First-principles data

Within r²SCAN+rVV10, one Mn atom on free-standing monolayer 1T-SnS2 with two S vacancies, one in each face and as close as they can be (remark: this method missed its lab check; a lower state that displaces an atom of the sheet isn't counted) is found to have a lowest-energy-site energy with respect to bulk manganese of -0.40 eV and a most favourable site energy, adatom on the perfect sheet taken as zero of -0.58 eV.